Relaxed structures from a DFT study of pyridine adsorbed on α-quartz SiO2(0001) with 9.7 F per nm²

They can include metastable forms and reference structures, such as a clean host or a free molecule. Learned potentials proposed many of the starting structures, and made any amorphous part.

A slab (C5F14H19NO70Si35), relaxed in r2SCAN+rVV10 with the first 56 atoms held:
144
Lattice="12.8783 0 0 -6.4392 11.153 0 0 0 31" pbc="T T F"
O 4.898 0.035 5
H 0.004 0.703 5.009
O 0.299 1.628 5
H 8.283 2.296 5.009
O 8.578 3.221 5
H 3.683 3.89 5.009
O 3.978 4.815 5
H -0.916 5.483 5.009
O -0.621 6.408 5
H 7.363 7.076 5.009
O 7.658 8.001 5
H 2.764 8.669 5.009
O 3.058 9.595 5
H -1.836 10.263 5.009
H 6.634 0.006 5.192
H 2.035 1.599 5.192
H 10.314 3.192 5.192
H 5.714 4.786 5.192
H 1.115 6.379 5.192
H -3.485 7.972 5.192
H 4.794 9.565 5.192
O 7.541 0.274 5.441
O 2.942 1.867 5.441
O -1.658 3.46 5.441
O 6.621 5.053 5.441
O 2.022 6.647 5.441
O -2.578 8.24 5.441
O 5.701 9.833 5.441
Si 4.106 0.968 6.098
Si -0.493 2.562 6.098
Si 7.786 4.155 6.098
Si 3.187 5.748 6.098
Si -1.413 7.341 6.098
Si 6.866 8.935 6.098
Si 2.267 10.528 6.098
O 9.677 0.513 6.697
O 5.077 2.107 6.697
O 0.478 3.7 6.697
O 8.757 5.293 6.697
O 4.157 6.887 6.697
O -0.442 8.48 6.697
O -5.042 10.073 6.697
O -0.869 1.538 7.291
O 7.41 3.131 7.291
O 2.81 4.724 7.291
O -1.789 6.317 7.291
O 6.49 7.911 7.291
O 1.891 9.504 7.291
O -2.709 11.097 7.291
Si 10.744 0.739 7.89
Si 6.144 2.333 7.89
Si 1.545 3.926 7.89
Si -3.054 5.519 7.89
Si 5.224 7.113 7.89
Si 0.625 8.706 7.89
Si -3.974 10.299 7.89
O 6.641 0.92 8.487
O 2.04 2.513 8.489
O 10.318 4.105 8.485
O 5.724 5.698 8.473
O 1.101 7.292 8.503
O -3.48 8.889 8.493
O 4.806 10.48 8.489
O 10.046 1.571 9.087
O 5.451 3.17 9.088
O 0.847 4.756 9.09
O 9.122 6.357 9.078
O 4.531 7.948 9.092
O -0.07 9.543 9.087
O -4.667 11.136 9.09
Si 1.724 1.478 9.687
Si 9.988 3.072 9.685
Si 5.419 4.671 9.683
Si 0.776 6.249 9.696
Si -3.806 7.846 9.688
Si 4.484 9.446 9.687
Si -0.123 11.039 9.684
O 4.853 0.15 10.306
O 0.265 1.733 10.322
O 8.525 3.326 10.302
O 3.947 4.947 10.291
O -0.687 6.486 10.328
O 7.602 8.116 10.294
O 3.019 9.715 10.305
O -1.778 3.259 10.843
O 6.509 4.886 10.848
O 7.404 0.076 10.867
O 2.815 1.682 10.864
O 1.875 6.445 10.87
O -2.72 8.044 10.867
O 5.57 9.641 10.871
Si 4.124 0.981 11.485
Si -0.488 2.562 11.486
Si 7.843 4.217 11.484
Si 3.199 5.754 11.471
Si -1.453 7.285 11.512
Si 6.875 8.922 11.487
Si 2.269 10.521 11.487
O 8.839 5.331 12.033
O 9.674 0.492 12.128
O 5.098 2.113 12.09
O 0.482 3.692 12.118
O 4.149 6.899 12.098
O -0.46 8.419 12.12
O -5.02 10.047 12.103
O -0.874 1.56 12.696
O 7.405 3.213 12.683
O 2.832 4.728 12.666
O -1.849 6.305 12.716
O 6.486 7.917 12.687
O 1.877 9.493 12.67
O -2.705 11.13 12.691
Si 10.819 0.639 13.244
Si 6.23 2.289 13.223
Si 1.638 3.831 13.225
Si 5.282 7.023 13.237
Si 0.683 8.592 13.228
Si -3.903 10.229 13.242
Si -3.034 5.403 13.393
F 10.103 3.817 13.462
F 6.815 0.879 13.624
F 2.197 2.416 13.63
F 5.809 5.598 13.637
F 4.964 10.383 13.631
F 1.26 7.194 13.671
F -3.309 8.838 13.689
F 8.747 6.094 14.328
F 5.584 2.875 14.525
F 1.05 4.456 14.539
F 4.665 7.655 14.531
F 0.074 9.234 14.528
F -4.542 10.862 14.524
F 10.228 1.234 14.571
H -1.751 7.497 14.922
N -1.908 5.45 15.107
H 10.872 3.424 15.468
C -1.481 6.648 15.535
C -1.639 4.366 15.848
C -0.744 6.801 16.692
C -0.917 4.444 17.026
H -0.407 7.788 16.978
C -0.452 5.677 17.453
H -0.716 3.539 17.583
H 0.13 5.764 18.362

A slab (C5F14H19NO70Si35), relaxed in r2SCAN+rVV10 with the first 56 atoms held:
144
Lattice="12.8783 0 0 -6.4392 11.153 0 0 0 31" pbc="T T F"
O 4.898 0.035 5
H 0.004 0.703 5.009
O 0.299 1.628 5
H 8.283 2.296 5.009
O 8.578 3.221 5
H 3.683 3.89 5.009
O 3.978 4.815 5
H -0.916 5.483 5.009
O -0.621 6.408 5
H 7.363 7.076 5.009
O 7.658 8.001 5
H 2.764 8.669 5.009
O 3.058 9.595 5
H -1.836 10.263 5.009
H 6.634 0.006 5.192
H 2.035 1.599 5.192
H 10.314 3.192 5.192
H 5.714 4.786 5.192
H 1.115 6.379 5.192
H -3.485 7.972 5.192
H 4.794 9.565 5.192
O 7.541 0.274 5.441
O 2.942 1.867 5.441
O -1.658 3.46 5.441
O 6.621 5.053 5.441
O 2.022 6.647 5.441
O -2.578 8.24 5.441
O 5.701 9.833 5.441
Si 4.106 0.968 6.098
Si -0.493 2.562 6.098
Si 7.786 4.155 6.098
Si 3.187 5.748 6.098
Si -1.413 7.341 6.098
Si 6.866 8.935 6.098
Si 2.267 10.528 6.098
O 9.677 0.513 6.697
O 5.077 2.107 6.697
O 0.478 3.7 6.697
O 8.757 5.293 6.697
O 4.157 6.887 6.697
O -0.442 8.48 6.697
O -5.042 10.073 6.697
O -0.869 1.538 7.291
O 7.41 3.131 7.291
O 2.81 4.724 7.291
O -1.789 6.317 7.291
O 6.49 7.911 7.291
O 1.891 9.504 7.291
O -2.709 11.097 7.291
Si 10.744 0.739 7.89
Si 6.144 2.333 7.89
Si 1.545 3.926 7.89
Si -3.054 5.519 7.89
Si 5.224 7.113 7.89
Si 0.625 8.706 7.89
Si -3.974 10.299 7.89
O 6.604 0.917 8.514
O 2.031 2.511 8.482
O 10.31 4.101 8.486
O 5.731 5.704 8.488
O 1.114 7.29 8.485
O -3.469 8.894 8.502
O 4.825 10.482 8.469
O 10.05 1.57 9.094
O 5.447 3.173 9.081
O 0.851 4.762 9.092
O 9.147 6.358 9.094
O 4.53 7.953 9.085
O -0.08 9.531 9.09
O -4.685 11.138 9.074
Si 1.704 1.475 9.679
Si 9.992 3.069 9.687
Si 5.403 4.666 9.681
Si 0.807 6.259 9.688
Si -3.794 7.856 9.701
Si 4.513 9.454 9.678
Si -0.163 11.022 9.702
O 4.815 0.089 10.347
O 0.238 1.746 10.297
O 8.527 3.322 10.313
O 3.936 4.934 10.289
O -0.64 6.522 10.347
O 7.614 8.094 10.305
O 3.039 9.754 10.265
O 2.798 1.691 10.845
O 1.915 6.472 10.845
O 7.378 0.051 10.874
O -1.796 3.28 10.864
O 6.482 4.844 10.871
O -2.693 8.039 10.877
O 5.598 9.651 10.851
Si 4.053 0.928 11.511
Si -0.497 2.556 11.483
Si 7.78 4.129 11.498
Si 3.217 5.762 11.472
Si -1.403 7.333 11.518
Si 6.935 8.982 11.488
Si 2.279 10.533 11.454
O -4.928 10.081 12.022
O 9.635 0.543 12.096
O 5.073 2.055 12.084
O 0.485 3.68 12.107
O 8.751 5.255 12.126
O 4.197 6.885 12.084
O -0.426 8.441 12.191
O 1.955 9.466 12.626
O 3.607 0.007 12.74
O 11.975 1.552 12.677
O 7.388 3.111 12.691
O 2.823 4.746 12.665
O -1.808 6.324 12.713
O 6.504 7.981 12.691
Si 10.775 0.653 13.228
Si 6.188 2.199 13.225
Si 1.627 3.851 13.222
Si 5.322 7.059 13.224
Si 0.818 8.517 13.207
Si -3.005 5.417 13.263
F 1.397 7.085 13.506
Si -4.114 10.428 13.463
F 6.76 0.787 13.641
F 2.221 2.453 13.643
F 5.898 5.648 13.631
F 4.838 10.368 13.609
F 10.456 4.012 13.671
F -3.769 8.928 13.896
F -5.406 11.108 14.123
F 10.175 1.277 14.535
F 5.56 2.803 14.531
F 1.014 4.461 14.529
F 4.665 7.651 14.518
F 9.257 6.041 14.559
F 0.363 9.053 14.612
H -1.647 9.771 14.779
N -3.222 11.01 15.217
C -2.006 10.512 15.473
H 1.724 1.145 15.806
C 2.708 0.777 16.05
C -1.245 10.921 16.551
H -0.263 10.494 16.698
C 3.41 1.237 17.15
C 4.676 0.732 17.404
H 2.963 1.988 17.786
H 5.251 1.086 18.25

A slab (C5F14H19NO70Si35), relaxed in r2SCAN+rVV10 with the first 56 atoms held:
144
Lattice="12.8783 0 0 -6.4392 11.153 0 0 0 31" pbc="T T F"
O 4.898 0.035 5
H 0.004 0.703 5.009
O 0.299 1.628 5
H 8.283 2.296 5.009
O 8.578 3.221 5
H 3.683 3.89 5.009
O 3.978 4.815 5
H -0.916 5.483 5.009
O -0.621 6.408 5
H 7.363 7.076 5.009
O 7.658 8.001 5
H 2.764 8.669 5.009
O 3.058 9.595 5
H -1.836 10.263 5.009
H 6.634 0.006 5.192
H 2.035 1.599 5.192
H 10.314 3.192 5.192
H 5.714 4.786 5.192
H 1.115 6.379 5.192
H -3.485 7.972 5.192
H 4.794 9.565 5.192
O 7.541 0.274 5.441
O 2.942 1.867 5.441
O -1.658 3.46 5.441
O 6.621 5.053 5.441
O 2.022 6.647 5.441
O -2.578 8.24 5.441
O 5.701 9.833 5.441
Si 4.106 0.968 6.098
Si -0.493 2.562 6.098
Si 7.786 4.155 6.098
Si 3.187 5.748 6.098
Si -1.413 7.341 6.098
Si 6.866 8.935 6.098
Si 2.267 10.528 6.098
O 9.677 0.513 6.697
O 5.077 2.107 6.697
O 0.478 3.7 6.697
O 8.757 5.293 6.697
O 4.157 6.887 6.697
O -0.442 8.48 6.697
O -5.042 10.073 6.697
O -0.869 1.538 7.291
O 7.41 3.131 7.291
O 2.81 4.724 7.291
O -1.789 6.317 7.291
O 6.49 7.911 7.291
O 1.891 9.504 7.291
O -2.709 11.097 7.291
Si 10.744 0.739 7.89
Si 6.144 2.333 7.89
Si 1.545 3.926 7.89
Si -3.054 5.519 7.89
Si 5.224 7.113 7.89
Si 0.625 8.706 7.89
Si -3.974 10.299 7.89
O 6.643 0.922 8.489
O 2.036 2.512 8.488
O 10.319 4.108 8.493
O 5.722 5.701 8.487
O 1.111 7.295 8.499
O -3.478 8.887 8.487
O 4.802 10.479 8.486
O 10.05 1.572 9.088
O 5.446 3.169 9.086
O 0.848 4.762 9.088
O 9.126 6.357 9.084
O 4.527 7.947 9.088
O -0.074 9.544 9.084
O -4.673 11.133 9.087
Si 1.711 1.476 9.685
Si 9.991 3.068 9.687
Si 5.401 4.665 9.686
Si 0.791 6.255 9.697
Si -3.799 7.852 9.686
Si 4.475 9.445 9.684
Si -0.124 11.039 9.685
O 4.849 0.154 10.296
O 0.245 1.736 10.304
O 8.517 3.314 10.291
O 3.936 4.932 10.303
O -0.67 6.509 10.329
O 7.615 8.122 10.306
O 3.009 9.711 10.297
O 7.402 0.076 10.867
O 2.804 1.675 10.86
O -1.803 3.26 10.871
O 6.493 4.859 10.862
O 1.888 6.448 10.87
O -2.706 8.052 10.858
O 5.563 9.639 10.864
Si 4.115 0.974 11.481
Si -0.492 2.557 11.488
Si 7.804 4.151 11.479
Si 3.197 5.746 11.488
Si -1.412 7.34 11.505
Si 6.873 8.939 11.487
Si 2.272 10.524 11.486
O 9.689 0.504 12.092
O 5.092 2.107 12.087
O 0.495 3.686 12.088
O 8.809 5.266 12.057
O 4.17 6.879 12.102
O -0.429 8.475 12.101
O -5.037 10.079 12.097
O -0.874 1.558 12.695
O 7.413 3.154 12.688
O 2.819 4.73 12.685
O -1.814 6.359 12.714
O 6.493 7.932 12.689
O 1.897 9.512 12.683
O -2.704 11.118 12.681
Si 10.803 0.654 13.244
Si 6.211 2.254 13.236
Si 1.629 3.808 13.223
Si 5.297 7.025 13.243
Si -3.902 10.214 13.231
Si -3.023 5.474 13.274
Si 0.687 8.627 13.251
F 6.778 0.843 13.636
F 2.205 2.391 13.589
F 5.867 5.613 13.635
F -3.333 8.796 13.604
F 4.937 10.397 13.644
F 10.415 4.083 13.745
F 1.258 7.22 13.663
F 10.169 1.276 14.529
F 5.576 2.876 14.522
F 1.018 4.394 14.537
F 9.06 6.126 14.451
F 4.673 7.645 14.536
F 0.072 9.293 14.522
F -4.512 10.816 14.539
N -1.335 6.807 15.972
H -3.13 7.81 15.987
H 0.525 5.943 16.134
C -2.134 7.782 16.414
C -0.109 6.743 16.498
C -1.751 8.723 17.361
C 0.367 7.635 17.451
H -2.445 9.494 17.671
H 1.375 7.531 17.834
C -0.47 8.651 17.888
H -0.132 9.37 18.625
